First-principles data

Calculations on Ho4S4Te3 (C2/m) with r2SCAN+rVV10 (remark: 4f moments left out) yield a magnetic moment of 0.00 μB/atom.

With DFT-r2SCAN, we obtain for MgPd8Sb2 (Immm) a magnetic moment of 0.00 μB/atom.

Calculations on LuRbSe2 (R-3m) with DFT-r2SCAN yield a magnetic moment of 0.00 μB/atom.

With DFT-r2SCAN, we obtain for N2Sn3Sr9 (P-3m1) a magnetic moment of 0.06 μB/atom.

With DFT-HSE06, we obtain for AsCdPSi (Cc) a magnetic moment of 0.00 μB/atom.

Calculations on HfO3Sr (Cmcm) with r2SCAN+rVV10 yield a magnetic moment of 0.00 μB/atom.

With r2SCAN+rVV10, we obtain for Ac3AlS6 (Cmc21) a magnetic moment of 0.00 μB/atom.

Calculations on InNaS2 (R-3m) with DFT-r2SCAN yield a magnetic moment of 0.00 μB/atom.